Calculated properties

1. orthorhombic CsCuO2 (space group Cmcm), biaxially strained by +1.5% in the (001) plane: PBEsol (remark: without LO-TO splitting) highest zone-center phonon 655 cm-1
2. Al2NP (space group P3m1), -2.25% biaxial strain in the (10-10) plane: MACE-MPA-0 (machine-learned potential) volume 14.8 Å³/atom